| Formula | Symmetry | Theory | Result |
|---|---|---|---|
| Sc2ZrAu2 | P4/mbm | DFT (r2SCAN) | absorptive part of the interband relative permittivity at 3 eV 9.3; absorptive part of the interband relative permittivity at 5 eV 4.9 |
| KLaPaS4 | Imma, No. 74 | r2SCAN+rVV10 shifted to the HSE06 gap | calculated offset of the absorption onset above the band gap 0.08 eV; optical absorption edge at 10 μm⁻¹ (direct transitions only) 4.51 eV; α_direct at λ = 589 nm 2.4 per μm; photovoltaic efficiency limit of a 0.5 μm film from direct optical transitions 19.0 % |
| IrNi3 | Pmmn, No. 59 | DFT (r2SCAN) | magnetic moment per atom 0.85 μB per atom |
| C2H8Cl3CuN (DMACuCl3) | P-1, No. 2 | r2SCAN+rVV10 | 2p orbital population per C atom (occupied states) 3.1; DOS-weighted average of E − E_VBM over occupied C 2p states -5.24 eV; 3p orbital population per Cl atom (occupied states) 5.6; DOS-weighted average of E − E_VBM over occupied Cl 3p states -2.14 eV |